Simulation summary

| crystal | space group | theory | result |
|---|---|---|---|
| La₂Cu₃Ge | Fmmm | r2SCAN meta-GGA | average Bader volume of La 22.8 Å³; average Bader volume of Cu 19.4 Å³; average Bader volume of Ge 25.3 Å³ |
| Ta5Ru6Sn | P2/m | r2SCAN meta-GGA | average Bader volume of Ta 13.5 Å³; average Bader volume of Ru 17.8 Å³; average Bader volume of Sn 15.3 Å³ |
| Zr₆AgBi₂ | P6̄2m | r2SCAN meta-GGA | average Bader volume of Zr 19.4 Å³; average Bader volume of Ag 26.4 Å³; average Bader volume of Bi 32.8 Å³ |
| Sc₅Ga₂Bi | I4/mcm | r2SCAN meta-GGA | average Bader volume of Sc 14.3 Å³; average Bader volume of Ga 30.1 Å³; average Bader volume of Bi 41.7 Å³ |
| C₂₂H₁₄O | P1̄ | r2SCAN+rVV10 | average Bader volume of C 10.8 Å³; average Bader volume of H 7.0 Å³; average Bader volume of O 14.3 Å³ |
| CuAl₂O₄ spinel | - | r2SCAN meta-GGA | average Bader volume of Cu 10.5 Å³; average Bader volume of Al 3.2 Å³; average Bader volume of O 12.3 Å³ |
| CaScPt | P4/nmm | r2SCAN meta-GGA | average Bader volume of Ca 16.5 Å³; average Bader volume of Sc 12.2 Å³; average Bader volume of Pt 45.2 Å³ |
| BaCuSi2O6 | I41/acd | r2SCAN+U | average Bader volume of Ba 24.9 Å³; average Bader volume of Cu 12.1 Å³; average Bader volume of Si 2.8 Å³; average Bader volume of O 16.1 Å³ |
| K₂AcBiTe₄ | P2/m | r2SCAN+rVV10 | average Bader volume of K 22.9 Å³; average Bader volume of Bi 27.4 Å³; average Bader volume of Ac 27.4 Å³; average Bader volume of Te 52.2 Å³ |
| C₅H₂Cl₂N₄ | P2₁2₁2₁ | r2SCAN+rVV10 | average Bader volume of C 7.4 Å³; average Bader volume of H 4.0 Å³; average Bader volume of N 15.5 Å³; average Bader volume of Cl 29.9 Å³ |
| MgZrSb | I4/mmm | r2SCAN meta-GGA | average Bader volume of Mg 7.4 Å³; average Bader volume of Zr 20.6 Å³; average Bader volume of Sb 42.5 Å³ |
| Mg2HfTi | R3m | r2SCAN meta-GGA | average Bader volume of Mg 16.1 Å³; average Bader volume of Hf 30.8 Å³; average Bader volume of Ti 21.5 Å³ |